First-principles data

1. D03-type AlV3: DFT (r2SCAN) cell volume per atom 14 Å³ per atom